Simulation summary

1. tetragonal HfVZn (P4/nmm): PET-OMat-S (machine-learned potential) (remark: doubtful: the cell is unstable against strain in DFT) elastic constant C11 111.0 GPa, elastic constant C12 141.3 GPa, elastic constant C13 94.91 GPa, elastic constant C33 201.0 GPa, elastic constant C44 57.57 GPa
2. tetragonal NbO4Pb2 (I4/mmm): MACE-MPA-0 (machine-learned potential) elastic constant C11 200.9 GPa, elastic constant C12 52.16 GPa, elastic constant C13 65.95 GPa, elastic constant C33 127.7 GPa, elastic constant C44 -240.5 GPa
3. rhombohedral Br6PdSr (R-3m): rev-vdW-DF2 elastic constant C11 13.39 GPa, elastic constant C12 7.16 GPa, elastic constant C13 18.38 GPa, elastic constant C33 53.17 GPa, elastic constant C44 19.42 GPa
4. hexagonal AgY (P63/mmc): MACE-MPA-0 (machine-learned potential) elastic constant C11 48.02 GPa, elastic constant C12 53.38 GPa, elastic constant C13 50.06 GPa, elastic constant C33 74.62 GPa, elastic constant C44 38.75 GPa